Task: estimate the DFT (PBEsol) result for Ag2In in No. 62.
Answer: volume per atom 18.2 Å^3/atom

Task: estimate the DFT (r2SCAN) result for chalcopyrite BeCN2.
Answer: volume per atom 6.1 Å^3/atom

Q: What does DFT (PBEsol) give for RuCo3Ni3 in No. 107?
A: The volume per atom is 10.9 Å^3/atom.

Q: What does PET-OMAD-S (machine-learned potential) give for Ga6NSb2PAs2 in No. 6?
A: The volume per atom is 21.9 Å^3/atom.

Q: What does hybrid DFT (HSE06) give for CsLaTeS in No. 1?
A: The volume per atom is 38.3 Å^3/atom.

Task: estimate the DFT (r2SCAN) result for AuAg8 in No. 139.
Answer: volume per atom 17.3 Å^3/atom

Task: estimate the DFT (PBEsol) result for Hf4Ir3RhCo4Ga4 in P-43m.
Answer: volume per atom 14.4 Å^3/atom

Q: What does hybrid DFT (HSE06) give for Mg2CdSe3 in No. 9?
A: The volume per atom is 27.2 Å^3/atom.

Task: estimate the hybrid DFT (HSE06) result for Cs2I3Br in No. 8.
Answer: volume per atom 56.7 Å^3/atom

Q: What does r2SCAN+SOC give for TiW2 in No. 139?
A: The volume per atom is 15.9 Å^3/atom.

Task: estimate the DFT (r2SCAN) result for Sr2ZnPAs in Cmc21.
Answer: volume per atom 26.3 Å^3/atom

Q: What does DFT (r2SCAN) give for AgAlSe2O8 in No. 12?
A: The volume per atom is 12.9 Å^3/atom.